Simulation summary

- gaseous PtHMe(cod)⁻, doublet, anion of: (1,5-cyclooctadiene)hydrido(methyl)platinum: ωB97X-D3(BJ) (remark: the ion is at best metastable) Hirshfeld spin population on the methyl ligand 0.06, Hirshfeld spin population on the 1,5-cyclooctadiene ligand 0.60